Computed values

We ran HSE06 hybrid DFT on a neutral titanium-on-phosphorus antisite defect (Ti_P) in tetragonal TiPt5P (P4/mmm, no. 123) (28 atoms per supercell) and found that its electronic density of states near the Fermi level (within about 0.4 eV) is 0.396 states/eV per atom.